porous organosilica glass (SiCOH) with Me/Si = 2/3 (simulation cell: Si27C18O45H54), reaction Si-CH3 + H2S → Si-SH + CH4 of one molecule with one Si-CH3 bond, one bond chosen for a low TS, 1.84 Å long, coordination 3 O + 1 C at the attacked Si and 3 H + 1 Si at the leaving C, angles to the bond at that C 111°, 111°, 112° / rev-vdW-DF2 on r²SCAN+rVV10 geometries (remark: the same calculation in r2SCAN+rVV10 missed its lab check on reaction energies; the glass is a bond-switching model) / reaction energy (relative to the gas-phase molecule and pristine glass, by-product in the gas phase, negative if exothermic) -0.61 eV
monoclinic HfO2 (P21/c), Ti(Hf)-Li(i), spin magnetic moments of 1 and 0 μB in charge states +2 and +1, respectively / DD-r²SCAN (remark: the same atoms are lower as another defect; the host itself traps this carrier about as well) / (2+/+) defect level above the top of the valence band 0.74 eV / (2+/+) defect level below the bottom of the conduction band 5.84 eV
surface-hydroxylated anatase TiO2(001) (4.7 OH_t/nm²), Si atom (in SiH3; bonded to 3 H, and to O of the surface) of the adsorbed product of the step O-H* + SiH3(NiPr2) → O-SiH3* + HNiPr2, adsorbed at an areal density of 0.78/nm² / PBEsol ΔSCF on r²SCAN+rVV10 geometries (remark: its lab check passed, but had no case like this; the real surface's full reconstruction is left out; the product may have lower forms) / Si 2p3/2 core ionization energy (relative to the vacuum level of the surface with no adsorbate, calibrated using one experimental peak) 106.59 eV
AlAs, O(As)-V(Al), charge -2, C3v symmetry, local vibrational mode: the 4th highest of 4, 2-fold degenerate, in a phonon gap / DFT (r2SCAN) / fraction of the mode's kinetic energy on an Al atom 1.93 Å from the defect's O (largest fraction among 3 such atoms) 0.16 / fraction of the mode's kinetic energy on an Al atom 1.93 Å from the defect's O (2nd largest fraction among 3 such atoms) 0.16 / KE(Al)/KE(mode) for Al at 1.93 Å from defect O (3rd highest ratio of 3 such atoms) 0.15 / mode kinetic energy fraction on the defect O 0.13 / fraction of the mode's kinetic energy on a nearby As atom (largest contribution among 5 such atoms) 0.05 / mode kinetic energy fraction on the 2nd-largest contributor of 5 nearby As atoms 0.04
MoP (P-6m2), C(i) migration, highest-energy transition state of 3D migration, C with 1 P and 1 Mo neighbors, host P off-site / DFT (r2SCAN) / lower vibrational energy ħω of C perpendicular to the migration path (host atoms fixed) 30 meV / higher C vibrational frequency ħω normal to the jump path in a rigid host lattice 141 meV
rutile SnO2, point defect C(O), defect charge -1, spin moment 1 μ_B, 1×10²⁰ defects per cm³, phonon-electron scattering not included / r²SCAN + T-matrix and Boltzmann transport (remark: this method missed its lab check on dopants that give free carriers; the defect's scattering is probably a little low; leaves out scattering by the defect's spin or reorientation) / mode-averaged phonon-defect scattering rate at 1.5 THz with only the interatomic force constants (IFCs) perturbed 0.26 ns⁻¹ / mode-averaged phonon-defect scattering rate at 2 THz with only the interatomic force constants (IFCs) perturbed 0.90 ns⁻¹ / mode-averaged phonon-defect scattering rate at 3 THz with only the interatomic force constants (IFCs) perturbed 11 ns⁻¹ / mode-averaged phonon-defect scattering rate at 4 THz with only the interatomic force constants (IFCs) perturbed 26 ns⁻¹ / mode-averaged phonon-defect scattering rate at 6 THz with only the interatomic force constants (IFCs) perturbed 26 ns⁻¹ / mode-averaged phonon-defect scattering rate at 8 THz with only the interatomic force constants (IFCs) perturbed 49 ns⁻¹
CoCp(CO)2 adsorbed on a free monolayer of WS2, adsorbed without dissociation, 0.72/nm² / RPBE-D3//r²SCAN+rVV10 (remark: not checked against measurements) / binding energy to the surface (negative if bound) -0.58 eV
gaseous BiH2, name: bismuth dihydride / binary-encounter-Bethe (BEB) theory on G0W0 levels//ωB97X-D3(BJ) (remark: not checked against measurements) / Maxwellian-averaged ionization rate coefficient at an electron temperature of 2 eV 5e-16 m³/s / Maxwellian-averaged ionization rate coefficient at an electron temperature of 3 eV 3.1e-15 m³/s / Maxwellian-averaged ionization rate coefficient at an electron temperature of 5 eV 1.6e-14 m³/s / Maxwellian-averaged ionization rate coefficient at an electron temperature of 10 eV 6.2e-14 m³/s
otherwise passivated Si(110):H surface, reaction Ga(CH3)2* + H* → GaCH3* + CH4(g) (elimination from an adsorbed fragment; the group's CH3 leaves with the other site's H, and its Ga atom bonds to that site) at two bonded surface atoms (Si-Ga(CH3)2 and Si-H), cell area 1.25 nm² / transition-state theory on rev-vdW-DF2//r²SCAN+rVV10 (remark: not checked against measurements) / log₁₀[k(400 °C)/s⁻¹] for the barrier-crossing step -1.1 / log₁₀[k(600 °C)/s⁻¹] for the barrier-crossing step 2.1 / log₁₀[k(800 °C)/s⁻¹] for the barrier-crossing step 4.2 / log₁₀[k(1000 °C)/s⁻¹] for the barrier-crossing step 5.6
short-circuited TiN(111)/Pca2_1-Hf0.5Zr0.5O2(001)/TiN(111) heterostructure with each electrode terminated by its Ti plane, 8 cation planes thick, ordered alloy, rock-salt TiN strained to fit the film, abrupt single-domain model, polarization counted from cubic fluorite, with Nb in place of the metal of the electrode's first plane at its top interface, polarized away from the top interface, planes counted from the interface that the polarization points away from / r²SCAN+rVV10 (remark: not checked against measurements; the film became distorted at an interface) / out-of-plane polar cation–anion displacement in cation layer 2 0.24 Å / out-of-plane polar cation–anion displacement in cation layer 3 0.26 Å / out-of-plane polar cation–anion displacement in cation layer 4 0.26 Å / out-of-plane polar cation–anion displacement in cation layer 5 0.26 Å / out-of-plane polar cation–anion displacement in cation layer 6 0.26 Å / out-of-plane polar cation–anion displacement in cation layer 7 0.17 Å
a-In-Ga-O (cation ratio In:Ga = 1:1), In atom (bonded to 5 O; 3.53 Å from the defect) at an O vacancy holding two H (charge +2; as one H on metal and a hydroxyl; the missing O was bonded to 3 Ga; nearest metals Ga at 1.9 Å, Ga at 2.0 Å, Ga at 2.4 Å, In at 3.3 Å and Ga at 3.3 Å) / DFT (r2SCAN) (remark: not checked against measurements; a learned potential made the glass; without the cell's charged background, about 0.2 eV higher per unit of positive charge; with the core hole its sign may differ) / initial-state In 1s core-level shift (CLS) from the mean In binding energy in the defect-free film 0.09 eV / initial-state contribution to the In 1s binding energy shift, referenced to the same atom with no defect present 0.16 eV
isolated slab with 6 metal-atom layers built from bulk ferroelectric Pca21 Hf0.5Zr0.5O2 in the (111) orientation, polar axis c, Hf and Zr in alternate planes, 1×2 cell, with 2 × (OH⁻ added on the positive face and H⁺ added on the negative face), doped with 1 Si for Hf per 91 Å² cell, dopants in the middle layers / LDA on r²SCAN+rVV10 geometries (remark: not checked against measurements; sensitive to the arrangement of H; its sign can depend on which middle layer the dopants took) / dopant-induced shift in the vacuum-level step ΔE_vac (P+ surface minus P− surface) 0.01 eV
V_O defect in the interface region of Al2SiO5 on GaN(0001), at 5.0 Å from interface 1 into amorphous Al2SiO5 (GaN (0001), Ga face, against Al2SiO5), site bonded to 2 Al plus 1 Si / DFT (r2SCAN) (remark: one site in one model; not converged with the cell's size; a lower structure may be missing; the same calculation in HSE06 missed its lab check) / (+2/0) charge transition level above the VBM of GaN 2.13 eV
reconstructed OH-terminated amorphous Al2O3 after substitution of OH by Cl at an areal density of 5.4 nm⁻², recoil ejection of AlCl from the surface, kick along the outward normal to the group fragment of 1 Al and 1 Cl as a whole with ligands that it shared with its neighbours, which has 3 Al-O and 1 Cl-Al bonds to the surface and whose Al lies 3.80 Å below the highest atom, 1.11 nm² cell at 0 K, one trajectory after a recoil of 28.84 eV / r²SCAN molecular dynamics (remark: a learned potential made the glass) / rise of the fragment of 1 Al and 1 Cl (at 5.74 fs) 0.54 Å / rise of the fragment of 1 Al and 1 Cl (at 11.6 fs) 1.06 Å / rise of the fragment of 1 Al and 1 Cl (at 17.66 fs) 1.55 Å / rise of the fragment of 1 Al and 1 Cl (at 24 fs) 2.03 Å / rise of the fragment of 1 Al and 1 Cl (at 30.71 fs) 2.50 Å / rise of the fragment of 1 Al and 1 Cl (at 39.05 fs) 3.03 Å
Zr (P63/mmc), vacancy-mediated Hf diffusion, substituting for Zr, as a complex with a vacant Zr site / optB86b-vdW on r²SCAN geometries (remark: not checked against measurements) / E_m in the (001) plane 0.75 eV / upper-bound activation energy for migration in three dimensions 0.86 eV / peak energy of the highest impurity–vacancy exchange step, measured from the most strongly bound impurity–vacancy pair 0.75 eV / impurity–vacancy binding energy (positive if attractive) 0.01 eV
SiHI2(a) → SiI2(a) + H(a) on Si-terminated Mo3Si(110) predosed to a coverage of 14.8 N atoms/nm², supercell area of 1.35 nm² / rev-vdW-DF2 (remark: not checked against measurements; the surface itself rearranges; the layer rearranges into a lower form than its reference; the layer has a lower arrangement that the search missed; may include a further rebuilding of the surface; the products may have a lower form, or attract) / reaction energy with each species adsorbed separately 0.40 eV
clean bixbyite Y2O3(111), ligand transfer O* + BF3 → O-BF2* + F*, which hands F to a top Y atom (originally bonded to 5 O), 1.94 nm² supercell / transition-state theory on ωB97M-V//r²SCAN+rVV10 (remark: not checked against measurements; the ligand ends on another atom) / log10 of the unimolecular rate constant in s⁻¹ at 150 °C, adsorbed state to transition state 7.9 / log10 of the unimolecular rate constant in s⁻¹ at 250 °C, adsorbed state to transition state 9.0 / log10 of the unimolecular rate constant in s⁻¹ at 350 °C, adsorbed state to transition state 9.8
clean (110) surface of molybdenum, gain peak (mostly the C-O stretch of O bonded to C and two Mo; the lower in wavenumber of 2 such) in the infrared difference spectrum (after less before, reacting groups only, field normal to the surface, 20 cm-1 line width) of the step CoCp(CO)2 → Co(C5H5)(CO)* + CO*, 1.1 nm² surface cell / r²SCAN+rVV10 (remark: not checked against measurements; the product may have lower forms) / infrared intensity per cell of a single line as high as the gain peak 4.6 km/mol
first transition state (TS1) in the aqueous reaction of F⁻ with WO2(OH)-OWO2OH (WO3 model cluster, W-O scission), 4 further explicit waters, etchant at 1 mol/L, a path on which the metal first binds the new group; at this point: W-F forms and H transfer / ωB97M-V/SMD//B3LYP-D4 / WBI of the W–O bond to the leaving group 0.74 / charge of the central W in Knizia's intrinsic atomic orbital scheme 2.05 e / intrinsic atomic orbital (IAO) charge of the departing oxygen -0.85 e / Wiberg index of the developing W···F bond 0.13
TaSi2 (P6222), P migration by the interstitial mechanism, on the way P takes a site of Si and pushes that atom out, in the fastest direction, along [001], under 1 bar of P2, as if the solution stayed dilute and no compound formed / PBEsol + harmonic transition-state theory on rescaled r²SCAN geometries and vibrations (remark: not checked against measurements; one saddle of the network is mostly a move of host atoms, with an assumed prefactor) / log₁₀ of the permeability Φ (atoms m⁻¹ s⁻¹) at 100 °C -30.3 / log₁₀ of the permeability Φ (atoms m⁻¹ s⁻¹) at 400 °C -9.2 / log₁₀ of the permeability Φ (atoms m⁻¹ s⁻¹) at 800 °C 0.7
half-cell reaction [Cu(H2O2)(O2)(H2O)4]⁺(aq) + e⁻ ⇌ [Cu(HO2)2(H2O)3](aq) + H2O in water, ligand, in any protonation state: peroxide / ωB97M-V/C-PCM//B3LYP-D4 with no outer waters and a literature proton hydration energy (remark: the same calculation in ωB97M-V/SMD missed its lab check; a ligand is largely a radical, so the oxidation state is only formal) / standard redox potential (vs. SHE) 0.68 V
the reaction Al(C2H5)Cl2* → AlCl2* + C2H5* on Al/Cu-terminated θ-CuAl2(101) / harmonic transition-state theory on r²SCAN+rVV10//rev-vdW-DF2 (remark: the same calculation in rev-vdW-DF2 missed its lab check on barriers) / log10 k_f(200 °C) in s⁻¹ 4.2 / log10 k_f(300 °C) in s⁻¹ 5.7 / log10 k_f(400 °C) in s⁻¹ 6.7 / base-10 logarithm of the per-site reverse rate constant in s⁻¹ at 300 °C and unit coverages 6.6 / log₁₀ of the surface reaction probability per collision from the gas phase at 300 °C 0.0
Ru (P63/mmc), solute W on the (0001) surface, unreconstructed, with the B step (close-packed, with a triangular microfacet), on the vicinal (01-19) surface with terraces 10.5 Å wide on average, between A and B steps in turn, one W per 8.1 Å of step / r²SCAN+rVV10 on rescaled PBEsol geometries (remark: this method missed its lab check) / terrace-to-step segregation energy (lowest-energy site on each, positive for enrichment at steps) 0.32 eV / change in step energy per unit length on moving W from the terrace to the step -39 meV/Å / log10 enrichment factor of the preferred step site over the preferred terrace site from dilute-limit Boltzmann statistics at 25 °C 5.4 / log10 enrichment factor of the preferred step site over the preferred terrace site from dilute-limit Boltzmann statistics at 200 °C 3.4 / log10 enrichment factor of the preferred step site over the preferred terrace site from dilute-limit Boltzmann statistics at 400 °C 2.4
ordered Mg0.5Zn0.5Se (P-4m2), point defect Cu(Mg), chemically ordered alloy / r²SCAN+rVV10 with HSE06 band edges (remark: less sure for a partly filled d or f shell; the host's gap may be too narrow; this method missed its lab check) / (+/0) defect level above the top of the valence band 0.37 eV / (+/0) defect level below the bottom of the conduction band 2.58 eV / (0/−) defect level above the top of the valence band 1.21 eV / (0/−) defect level below the bottom of the conduction band 1.73 eV
HfZrO4 (Pc), Al on Hf's site next to Ti on Hf's site, polar orthorhombic phase, Hf and Zr in alternate (001) planes, charge -2, spin 1/2, about C1 symmetry, nucleus: Hf with 7 O at 2.01 to 2.32 Å, 3.77 Å from the atom with the most spin / hybrid DFT (HSE06) (remark: hardly checked against measurements for such a metal; the isotropic part lacks core polarization) / ¹⁷⁷Hf principal hyperfine coupling constant (smallest in magnitude) 1.52 MHz / ¹⁷⁷Hf A-tensor eigenvalue of intermediate magnitude 1.55 MHz / ¹⁷⁷Hf A-tensor eigenvalue of largest magnitude 2.17 MHz
4H-SiC (P63mc), Si-on-C antisite defect complexed with vanadium substituting for Si, 4H polytype, charge +2, spin 1/2, on the hexagonal site of C and the hexagonal site of Si, about Cs symmetry, nucleus: C with 4 Si at 1.89 to 1.95 Å and 1 V at 2.14 Å, 2.14 Å from the atom with the most spin, mean of 2 alike / DD-PBE0 on HSE06 geometries / ¹³C isotropic hyperfine parameter a_iso -4.93 MHz / anisotropic ¹³C HFC A_aniso (A∥ = A_iso + 2A_aniso) 3.11 MHz / N↑ − N↓ in the atom's Voronoi cell 0.035 electrons
Al0.67Sc0.33N:Ti,C (rock salt, Ti cation fraction 8.33%, C anion fraction 8.33%), no applied stress, one SQS realization with cell contents Al28Sc16Ti4C4N44 / r²SCAN+rVV10 (remark: not checked against measurements) / a lattice parameter 4.243 Å
layered hexagonal (held flat) GaN with Mg on 6.25% of the cation sites and Mo on 2.08% of the cation sites, stress-free, one quasi-random Ga44Mg3MoN48 cell / DFT (LDA) (remark: not checked against measurements) / energy relative to the wurtzite phase 405.1 meV per formula unit
MeCp adsorbed on Si-terminated HfSi(210) (axes b < c < a) / rev-vdW-DF2 / closest C(ads)–Hf(surf) contact 2.49 Å / d_max(C-C) within the adsorbate 1.50 Å
(Y, Cl) co-doped rutile TiO2 with 1 Y replacing Ti and 1 Cl replacing O in 16 formula units, most stable ordering identified (Cm), optimized at zero stress, undistorted rutile axes labeled so that a ≤ b / PBEsol on r²SCAN+rVV10 geometries (remark: not checked against measurements; the rutile cell can't hold a distortion that may lower it) / mean Z*_aa(O) -2.81 e / average Born dynamical charge of O along b -2.81 e / mean Z*_cc(O) -3.52 e / mean Z*_aa(Cl) -1.30 e / average Born dynamical charge of Cl along b -1.30 e / mean Z*_cc(Cl) -1.58 e
amorphous mixed oxide of indium, gallium and zinc in the atomic proportions 10:1:1, O atom (bonded to 4 In at 2.10 to 2.37 Å), defect-free, melt-quenched sample 7 / r²SCAN with semicore states (remark: such values missed their lab check; a learned potential made the glass) / ¹⁷O quadrupolar coupling constant C_Q 2.00 MHz
glassy Ga2O3, O atom (neighbours Ga at 1.83 Å (which has 4 O), Ga at 2.01 Å (5 O), Ga at 2.10 Å (5 O); 2.22 Å from the defect) at an O vacancy (charge +2; the missing O was bonded to 3 Ga; nearest metals Ga at 1.8 Å, Ga at 2.5 Å, Ga at 2.5 Å, Ga at 2.5 Å and Ga at 3.1 Å), convolved with a 1 eV broadening function, energies calibrated on the observed peak of ZnO / r²SCAN with half a core hole (remark: such values missed their lab check; a learned potential made the glass; includes a lasting rearrangement of the glass) / O K-edge absorption onset at a cross section of 0.25 Mb 532.17 eV / centre of gravity of the oxygen K-edge X-ray absorption spectrum over 528–548 eV 538.74 eV / energy of the 1st of 4 peaks in the oxygen K-edge X-ray absorption spectrum 534.6 eV / energy of the 2nd of 4 peaks in the O K-edge XANES 538.6 eV / E_peak (O K-edge absorption, peak 3 of 4) 540.5 eV / location of the 4th of 4 maxima in the O K-edge absorption cross-section 543.4 eV